Simulation summary

According to PBEsol, ordered FeAs0.5Sb0.5 (space group Amm2) (+1% (001) biaxial strain) has a longest distance from As to its first shell of neighbours of 2.460 Å and a strain normal to the (001) plane of -1.134 %.

According to LAK, ordered Zr0.75Ti0.25N (space group R-3m) has a density of states within about 0.2 eV of the Fermi level of 0.343 states/eV per atom.